| Compound | Space group | System | Method | Remark | Result |
|---|---|---|---|---|---|
| amorphous SiO2 with a surface OH density of 4.1 nm⁻² | - | reaction O-H* + O-Sn(OMe)3* → (O)2Sn(OMe)2* + MeOH (later ligand exchange; following O-H* + Sn(OMe)4 → O-Sn(OMe)3* + MeOH; the grafted Sn is bonded to one O and one OH of the surface), 1.45 nm² cell | transition-state theory on HSE06-D3(BJ)//r2SCAN+rVV10 with a CCSD(T) cluster correction | r2SCAN+rVV10 missed its lab check on barriers; one patch of a glass that a learned potential made; the products lie above the transition state | log₁₀[k(100 °C)/s⁻¹] for the barrier-crossing step 4.7; log₁₀[k(200 °C)/s⁻¹] for the barrier-crossing step 6.4; log₁₀[k(300 °C)/s⁻¹] for the barrier-crossing step 7.5; log₁₀[k(400 °C)/s⁻¹] for the barrier-crossing step 8.3 |
| SiMe2(NMe2)2 adsorbed on hydroxylated monoclinic HfO2(001), with 7.6 bridging OH per nm² | - | coverage 0.95 per nm², intact | r2SCAN+rVV10 | - | shortest H-bond distance r(H···N), surface O-H donor 1.70 Å; maximum change in Si–N bond length upon adsorption 0.052 Å; maximum change in C–N bond length upon adsorption 0.019 Å |
| Cl-substituted H/4H-SiC(000-1) (one H atop each outermost C, 9.2 H per nm² replaced) | - | reaction H(surface) + HCl(g) → Cl(surface) + H2(g), 0.98 nm² cell | RPBE//r2SCAN+rVV10 | r2SCAN+rVV10 missed its lab check on metals; a rebuilt layer, which a real surface needn't reach; on the hexagonally stacked one of this polytype's two terraces | average reaction energy from zero to this coverage 1.32 eV; incremental reaction energy, averaged from 6.1 per nm² up to this coverage 1.47 eV |
| (2×1)-reconstructed Si(100) surface with each dimer atom capped by a single Cl | - | etch step (*Si)2(*SiCl)SiCl → the surface without it + SiCl2(g) (SiCl2 leaving, with its neighbour's Cl; doped with As; As in place of a subsurface Si, two bonds from the site), 1.18 nm² cell | HSE06-D3(BJ)//r2SCAN+rVV10 | a state is metallic, and so sensitive to the k-mesh; its electronic state is in doubt; its k-points omit Γ, so the gap may be too wide | theoretical initial thin-slab band gap including surface states 0.00 eV |
| the gas-phase dissociative ionization e⁻ + AlCl2(OCH2CF3) → AlCl(OCH2CF3)⁺ (rearranged) + Cl + 2 e⁻ | - | - | CCSD(T)//ωB97X-D3(BJ) | not checked against measurements | thermodynamic energy threshold E_thr at 0 K 11.75 eV |
| h-BN | - | silicon incorporated on the boron sublattice next to a vacancy on the nitrogen sublattice, at the measured lattice, charge -1, spin 1/2, about C2 symmetry, nucleus: B with 3 N at 1.42 to 1.44 Å, 2.68 Å from the atom with the most spin, mean of 2 alike | HSE06 | in a test radical the isotropic part was over 25% off the all-electron value | isotropic ¹¹B hyperfine coupling constant 1.55 MHz; dipolar hyperfine coupling T of ¹¹B (A∥ = a_iso + 2T) 1.03 MHz |
| SrTiO3/SrHfO3 superlattice (perovskite structure, (001) orientation) | - | 2 and 2 cation planes in turn, stress-free, space group Pmc21, pseudocubic axes a ≤ b, single domain at 0 K and fixed strain | PBEsol | the same calculation in r2SCAN+rVV10 missed its lab check; the cell is polar, so this may be a frozen ferroelectric's response; omits the quantum motion that keeps real SrTiO3 non-polar | Tr(ε_static)/3 39.0; cross-plane static dielectric constant κ 47.5; total (electronic + ionic) dielectric constant along a 34.7; zero-frequency dielectric constant for E ∥ b 34.7; zero-frequency relative permittivity for E ∥ c 47.5 |
| amorphous In-Zn oxide (In:Zn = 2:1) | - | nearest metal to an H on metal at interstitial H (charge -1) | r2SCAN ΔSCF | not checked against measurements; a learned potential made the glass; some sites may ionize in a larger cell; some sites include a lasting rearrangement of the glass; most sites probably have a lower form | site-to-site variation (1σ) in the Zn 2p core-level shift across the 16 sites where the atom in question is Zn 0.27 eV |
| sphalerite-type AlN with Be and Ti occupying 4.17% and 4.17% of the cation sublattice, respectively | - | stress-free, one quasi-random Al44Be2Ti2N48 cell | PBEsol | not checked against measurements | lattice constant a 4.371 Å |
| ZnInGaO4 | R3m | Zr on In's site, ordered model, charge +1, no free-carrier scattering, 1e20 defects/cm³ | r2SCAN + T-matrix and Boltzmann transport | this method missed its lab check on dopants that give free carriers; the defect's scattering is probably a little low; the change in the bonds probably reaches beyond the atoms calculated; the real, disordered material conducts heat much less well | ⟨τph-def⁻¹⟩ at 0.5 THz 0.0039 ns⁻¹; ⟨τph-def⁻¹⟩ at 1 THz 0.063 ns⁻¹; ⟨τph-def⁻¹⟩ at 1.5 THz 0.34 ns⁻¹ |
| Mo2C | Pbcn | interstitial Au | RPBE on r2SCAN geometries | not checked against measurements | Au defect formation energy (reference: elemental bulk Au) 6.69 eV |
| wurtzite GaN | - | germanium incorporated on the gallium sublattice next to manganese incorporated on the gallium sublattice, charge 0, spin 5/2, about C1 symmetry, nucleus: Ga with 4 N at 1.89 to 2.01 Å, 3.18 Å from the atom with the most spin | PBEsol on HSE06 geometries | the isotropic part lacks core polarization | isotropic hyperfine parameter a(⁶⁹Ga) 13.9 MHz; Ga-69 dipolar hyperfine constant A_dip (A∥ = A_iso + 2A_dip) 0.58 MHz |